DFT results

formula & symmetry & case & method & remark & A$_{iso}$(²⁹Si) [MHz] & anisotropic ²⁹Si hyperfine constant b (A∥ = a + 2b) [MHz] \\
\hline
diamond cubic Si & Fd-3m & vacancy of Si next to interstitial H, charge 0, spin 1/2, about Cs symmetry, nucleus: Si with 4 Si at 2.34 to 2.38 Å, 5.95 Å from the atom with the most spin, mean of 2 alike & PBEsol on HSE06 geometries & the isotropic part lacks core polarization & -13.7 & -3.25 \\